Computed values

MgZnO$_2$ (I-42d) by HSE06@PBE → calculated band gap 3.79 eV; vs experiment: Mg0.5Zn0.5O (alloy): band gap 4.5 eV (film, metastable solid solution)
BiIn$_2$GaSe$_6$ (R3) by DFT (PBE) → cell volume per atom 26.9 Å³/atom
LaYAl$_2$O$_6$ (P4/mmm) by RPBE → ΔH$_f$ -3.04 eV per atom
In$_3$Al (P-6m2) by DFT-LDA → near-Fermi-level density of states (DOS, window half-width ≈ 0.2 eV) 0.450 states/eV per atom, average band velocity magnitude at E$_F$ 10.92 10⁵ m/s